Simulation summary

Task: estimate the r2SCAN result for a Ga atom (bonded to 5 O; 3.99 Å from the defect) at an O vacancy holding two H (charge +2; as one H on metal and a hydroxyl; the missing O was bonded to 3 Ga; nearest metals Ga at 1.8 Å, Ga at 2.1 Å, Ga at 2.1 Å, Ga at 3.1 Å and Ga at 3.6 Å) in amorphous ternary oxide containing indium and gallium in a mole ratio of 1 to 5 (remark: not checked against measurements; a learned potential made the glass; without the cell's charged background, about 0.2 eV higher per unit of positive charge; with the core hole its sign may differ).
Answer: initial-state Ga 1s binding-energy shift (relative to its element's mean in the defect-free film) 0.18 eV and initial-state Ga 1s binding-energy shift (relative to the same atom without the defect) -0.07 eV